First-principles data

We ran r2SCAN on monoclinic Rh3SnTe5 in P2/m, no. 10 and found that its average QTAIM charge of Rh is -0.32 e, its average QTAIM charge of Sn is 0.65 e and its average QTAIM charge of Te is 0.06 e.
When orthorhombic LaScPt2 in Amm2, no. 38 is calculated with r2SCAN, the average QTAIM charge of La is 1.49 e, the average QTAIM charge of Sc is 1.66 e and the average QTAIM charge of Pt is -1.58 e.
When Sc12Cu6In in Im-3 is calculated with r2SCAN, the average QTAIM charge of Sc is 1.25 e, the average QTAIM charge of Cu is -1.88 e and the average QTAIM charge of In is -2.77 e.
When tetragonal Ni5Zn4 in I4/mmm, no. 139 is calculated with r2SCAN, the average QTAIM charge of Ni is -0.17 e and the average QTAIM charge of Zn is 0.21 e.
We ran r2SCAN+rVV10 on monoclinic Pt3Bi4 in C2/m, no. 12 and found that its average QTAIM charge of Pt is -0.78 e and its average QTAIM charge of Bi is 0.58 e.
When Nb4MoMn in P4/mmm is calculated with r2SCAN, the average QTAIM charge of Nb is 0.33 e, the average QTAIM charge of Mo is -0.61 e and the average QTAIM charge of Mn is -0.72 e.
We ran r2SCAN on Ca2CuAs2 in C2/m and found that its average QTAIM charge of Ca is 1.42 e, its average QTAIM charge of Cu is -0.17 e and its average QTAIM charge of As is -1.34 e.
We ran r2SCAN+rVV10 on trigonal La6Al2SiSe14 in P3, no. 143 and found that its average QTAIM charge of La is 1.87 e, its average QTAIM charge of Al is 2.20 e, its average QTAIM charge of Si is 2.26 e and its average QTAIM charge of Se is -1.28 e.
When NaAc2MnO6 in P21/c is calculated with r2SCAN+U, the average QTAIM charge of Na is 0.86 e, the average QTAIM charge of Mn is 2.00 e, the average QTAIM charge of Ac is 2.29 e and the average QTAIM charge of O is -1.24 e.
We ran r2SCAN+rVV10 on CaLa2I6 in C2/m and found that its average QTAIM charge of Ca is 1.51 e, its average QTAIM charge of La is 1.40 e and its average QTAIM charge of I is -0.72 e.
We ran r2SCAN on rhombohedral Zr3NbC4 in R-3m, no. 166 and found that its average QTAIM charge of Zr is 1.99 e, its average QTAIM charge of Nb is 1.87 e and its average QTAIM charge of C is -1.96 e.
We ran r2SCAN on triclinic Yb2(C2O4)(HPO3)2·4H2O in P-1, no. 2 and found that its average QTAIM charge of Yb is 2.29 e, its average QTAIM charge of H is 0.39 e, its average QTAIM charge of C is 1.76 e, its average QTAIM charge of P is 3.67 e and its average QTAIM charge of O is -1.38 e.
We ran r2SCAN+rVV10 on hexagonal Y3Se in P-6m2, no. 187 and found that its average QTAIM charge of Y is 0.57 e and its average QTAIM charge of Se is -1.55 e.
We ran r2SCAN on α-CuInSe2 and found that its average QTAIM charge of Cu is 0.42 e, its average QTAIM charge of In is 1.10 e and its average QTAIM charge of Se is -0.76 e.
We ran r2SCAN+rVV10 on Ni5PdSe12 in C2/m and found that its average QTAIM charge of Ni is 0.49 e, its average QTAIM charge of Pd is 0.28 e and its average QTAIM charge of Se is -0.23 e.
We ran r2SCAN on monoclinic Ca2Bi2O5 in P21/c, no. 14 and found that its average QTAIM charge of Ca is 1.60 e, its average QTAIM charge of Bi is 1.74 e and its average QTAIM charge of O is -1.34 e.
When monoclinic CaPt2Al3 in C2/m, no. 12 is calculated with r2SCAN, the average QTAIM charge of Ca is 1.43 e, the average QTAIM charge of Pt is -3.33 e and the average QTAIM charge of Al is 1.74 e.
When tetragonal K3Cr2Cl7 in I4/mmm, no. 139 is calculated with r2SCAN+U+rVV10, the average QTAIM charge of K is 0.88 e, the average QTAIM charge of Cr is 1.38 e and the average QTAIM charge of Cl is -0.77 e.
When tetragonal ZrNi12Al3 in P4/mmm, no. 123 is calculated with r2SCAN, the average QTAIM charge of Zr is 1.56 e, the average QTAIM charge of Ni is -0.63 e and the average QTAIM charge of Al is 2.01 e.
When orthorhombic VRhIr2 in Amm2, no. 38 is calculated with r2SCAN, the average QTAIM charge of V is 1.36 e, the average QTAIM charge of Rh is -0.28 e and the average QTAIM charge of Ir is -0.54 e.
When tetragonal Y11Si10 in I4/mmm, no. 139 is calculated with r2SCAN, the average QTAIM charge of Y is 1.57 e and the average QTAIM charge of Si is -1.73 e.
When tetragonal Ti2Pd2In in P4/mbm, no. 127 is calculated with r2SCAN, the average QTAIM charge of Ti is 1.45 e, the average QTAIM charge of Pd is -1.39 e and the average QTAIM charge of In is -0.13 e.
When orthorhombic Sr3Bi4 in Cmcm, no. 63 is calculated with r2SCAN+rVV10, the average QTAIM charge of Sr is 1.37 e and the average QTAIM charge of Bi is -1.03 e.
When orthorhombic Fr2CrAs2 in Ibam, no. 72 is calculated with r2SCAN+rVV10, the average QTAIM charge of Fr is 0.73 e, the average QTAIM charge of Cr is 0.88 e and the average QTAIM charge of As is -1.17 e.
We ran r2SCAN on orthorhombic ScPdP in Pnma, no. 62 and found that its average QTAIM charge of Sc is 1.63 e, its average QTAIM charge of Pd is -0.49 e and its average QTAIM charge of P is -1.15 e.
We ran r2SCAN on tetragonal RbTl(HF2)2 in I422, no. 97 and found that its average QTAIM charge of Rb is 0.91 e, its average QTAIM charge of Tl is 0.89 e, its average QTAIM charge of H is 0.73 e and its average QTAIM charge of F is -0.81 e.
We ran r2SCAN on YSc3Mg4 in P4/mmm and found that its average QTAIM charge of Y is 0.96 e, its average QTAIM charge of Sc is 0.89 e and its average QTAIM charge of Mg is -0.91 e.
We ran r2SCAN on MgPd14In in P4/mmm and found that its average QTAIM charge of Mg is 1.62 e, its average QTAIM charge of Pd is -0.18 e and its average QTAIM charge of In is 0.88 e.
We ran r2SCAN+U on K2Na4Co2O5 in P42/mnm and found that its average QTAIM charge of K is 0.79 e, its average QTAIM charge of Na is 0.86 e, its average QTAIM charge of Co is 0.99 e and its average QTAIM charge of O is -1.40 e.
When orthorhombic Mg2(BO3)F in Pnma, no. 62 is calculated with r2SCAN, the average QTAIM charge of Mg is 1.78 e, the average QTAIM charge of B is 2.42 e, the average QTAIM charge of O is -1.68 e and the average QTAIM charge of F is -0.92 e.
When Li5AmO5 in C2/m is calculated with r2SCAN, the average QTAIM charge of Li is 0.90 e, the average QTAIM charge of Am is 2.37 e and the average QTAIM charge of O is -1.37 e.
When SmCuO2 in R-3m is calculated with r2SCAN, the average QTAIM charge of Sm is 2.19 e, the average QTAIM charge of Cu is 0.53 e and the average QTAIM charge of O is -1.36 e.